| Crystal | Space group | System | Functional | E_form [eV] |
|---|---|---|---|---|
| intermetallic Li3Mg3Hg2 | P-6m2 | neutral point defect V_Li, pure-element reservoirs, 24-atom supercell | DFT-PBEsol | 0.9 |